First-principles data

Formula; Space group; Theory; Remark; YAgSe2–YAgTe2 mixing energy (P-421m endmembers as reference) [meV atom⁻¹]
YAgTeSe; Cmm2; HSE06; doubtful: it includes the strain energy of another functional's geometry; 12.90